Simulation summary

[DFT-r2SCAN] Na6OTe2 in P-3m1, no. 164: CBM effective mass = 0.24 m0
[mBEEF] CdZnSnSe4 in I-4, no. 82: CBM effective mass = 0.18 m0
[DFT-PBEsol] Li2LaBiSe2S2 in P2/m: CBM effective mass = 0.36 m0
[DFT (LDA)] RbLiCdS2 in P3m1, no. 156: CBM effective mass = 0.20 m0
[HSE12s] Ca2CdBi2 in Cmc21: CBM effective mass = 0.04 m0
[DFT-PBEsol] Li4AgAu3O4 in C2/m: CBM effective mass = 0.48 m0
[HISS+SOC] CaB2S4 in Cccm, no. 66: CBM effective mass = 0.58 m0
[DFT-PBEsol] LiNiBr4 in I-4, no. 82 (remark: not the ground state): CBM effective mass = 1.81 m0
[DFT-r2SCAN] MgAuO2 in C2/m, no. 12: CBM effective mass = 0.26 m0
[mTASK] CsAlSe2 in C2/c, no. 15: CBM effective mass = 0.92 m0
[DFT-PBEsol] LuAlB2O6 in R-3: CBM effective mass = 1.33 m0
[DFT-r2SCAN] Ba3CdN2O in P4/mmm, no. 123: CBM effective mass = 0.52 m0